Computed values

When ScHfB4 (0001) (P6/mmm, no. 191) is calculated with r2SCAN, the surface energy σ is 3.50 J/m2.
When Rb2CdSiTe2Se2 (Fmm2, no. 42) is calculated with r²SCANh, the ε∞ is 4.94, the lowest optical phonon frequency ω_opt(Γ) is 40 1/cm and the maximum phonon frequency ω_max at Γ (with NAC) is 409 1/cm.